Compound & Case & Functional & Remark & ΔE$_{el}$ for the reaction [eV] & Free energy of reaction, ΔG$_{r}$, at 200 °C and a partial pressure of 1 bar for each gas [eV] & Free energy of reaction, ΔG$_{r}$, at 300 °C and a partial pressure of 1 bar for each gas [eV] & Free energy of reaction, ΔG$_{r}$, at 400 °C and a partial pressure of 1 bar for each gas [eV] \\
\hline
reaction Ru(acac)3(g) + 33/17 BH3(g) → Ru(s) + 33/17 BH2OC(CH3)(CHC(CH3)(O))(g) + 15/17 CH3CHO(g) + 1.456 C2H4(g) + 0.6176 CO2(g) & acac: acetylacetonate & r2SCAN+rVV10//rev-vdW-DF2 & this method missed its lab check, putting depositions too far uphill & -2.88 & -4.40 & -4.72 & -5.04 \\
reaction Rh(MeCp)(chd)(g) + 6 (CH3)2NNH2(g) → Rh(s) + C6H6(g) + 6 CH3NCH2(g) + 6 HCN(g) + 21/2 H2(g) & chd: 1,3-cyclohexadiene & rev-vdW-DF2 & this method missed its lab check, putting depositions too far uphill & 10.84 & -3.62 & -6.01 & -8.42 \\
the reaction Mo(CH2CHCH2)Cp(CO)2(g) + 16/3 O3(g) → Mo(s) + 8 CO2(g) + 2 CO(g) + 5 H2(g) & - & RPBE//rev-vdW-DF2 & this method missed its lab check, putting depositions too far uphill & -37.79 & -43.86 & -44.97 & -46.08 \\
reaction Ir(EtCp)(chd)(g) + 9/2 CH3CH(CH3)OH(g) → Ir(s) + 9/2 CH3C(CH3)O(g) + 13/2 C2H4(g) & chd: 1,3-cyclohexadiene & optB88-vdW//rev-vdW-DF2 & this method missed its lab check, putting depositions too far uphill & 3.97 & -1.60 & -2.61 & -3.62 \\
the reaction 3 Rh(acac)3(g) + 4 SiH4(g) → Rh3Si4(s) + 9 CH3CCH(g) + 63/8 CH2CO(g) + 9/4 CO2(g) + 8 H2(g) + 45/8 H2O(g) & acac: acetylacetonate & RPBE//rev-vdW-DF2 & this method missed its lab check, putting depositions too far uphill & 16.58 & -5.34 & -9.42 & -13.48 \\
reaction Cu(hfac)(vtms)(g) + 7/3 [AlH(CH3)2]3(g) → CuAl2(s) + Al(hfac)(CH3)2(g) + 4 Al(CH3)3(g) + vtms(g) + 7/2 H2(g) & hfac: hexafluoroacetylacetonate, vtms: vinyltrimethylsilane, SiC5H12 & optB88-vdW//rev-vdW-DF2 & this method missed its lab check, putting depositions too far uphill & 0.99 & -3.50 & -4.35 & -5.20 \\
reaction MoO2Cl2(g) + 5/3 Si3H8(g) → MoSi2(s) + SiCl2(g) + 2 SiO(g) + 20/3 H2(g) & - & r2SCAN+rVV10//rev-vdW-DF2 & this method missed its lab check, putting depositions too far uphill & 1.76 & -2.33 & -3.09 & -3.87 \\
reaction CoCp2(g) + AlH(CH3)2(g) → CoAl(s) + 4 CH3CCH(g) + 1/2 H2(g) & - & RPBE//rev-vdW-DF2 & this method missed its lab check, putting depositions too far uphill & 3.36 & 1.35 & 0.96 & 0.58 \\
the reaction 4 [Al(N(CH3)2)3]2(g) + TaI5(g) → Al3Ta(s) + 5 Al(N(CH3)2)2I(g) + 7 HN(CH3)2(g) + 7 CH3NCH2(g) & - & rev-vdW-DF2 & this method missed its lab check, putting depositions too far uphill & 16.39 & 3.55 & 1.07 & -1.39 \\
reaction Ni(CH2CHCH2)Cp(g) + 3 SiH2I2(g) → NiSi2(s) + CpH(g) + CH3CHCH2(g) + SiI2(g) + 4 HI(g) & - & RPBE//rev-vdW-DF2 & this method missed its lab check, putting depositions too far uphill & 1.60 & -0.39 & -0.79 & -1.18 \\
reaction 1/2 Co2(CO)8(g) + 2 SiH4(g) → CoSi2(s) + 4 CO(g) + 4 H2(g) & - & r2SCAN+rVV10//rev-vdW-DF2 & this method missed its lab check, putting depositions too far uphill & 1.57 & -2.10 & -2.79 & -3.49 \\
the reaction 5 Al(C2H5)3(g) + TaBr5(g) → Ta(s) + 5 Al(C2H5)2Br(g) + 5/2 C2H4(g) + 5/2 C2H6(g) & - & optB88-vdW//rev-vdW-DF2 & this method missed its lab check, putting depositions too far uphill & -1.62 & -4.25 & -4.78 & -5.29 \\
the reaction 9 Cu(P(CH3)3)Cp(g) + 13 [Al(CH3)2Cl]2(g) → Cu9Al4(s) + 9 AlCp(g) + 13 Al(CH3)Cl2(g) + 9 P(CH3)3(g) + 39 CH3(g) & - & rev-vdW-DF2 & this method missed its lab check, putting depositions too far uphill & 89.47 & 51.34 & 44.46 & 37.68 \\
reaction 3 [AlH(CH3)2]2(g) + 1/2 [ScI3]2(g) → Al3Sc(s) + 3 AlI(g) + 3 H2(g) + 12 CH3(g) & - & RPBE//rev-vdW-DF2 & this method missed its lab check, putting depositions too far uphill & 25.92 & 15.12 & 13.16 & 11.21 \\
the reaction Ti(N(CH3)2)2Cl2(g) + 3/2 Si2H6(g) → TiSi2(s) + 2 CH3NCH2(g) + SiCl2(g) + 11/2 H2(g) & - & optB88-vdW//rev-vdW-DF2 & this method missed its lab check, putting depositions too far uphill & 4.22 & 0.25 & -0.46 & -1.18 \\
reaction Ta(CH3O)5(g) + Si2H6(g) → TaSi2(s) + 5 CO(g) + 21/2 H2(g) & - & rev-vdW-DF2 & this method missed its lab check, putting depositions too far uphill & 9.85 & -0.15 & -1.82 & -3.51 \\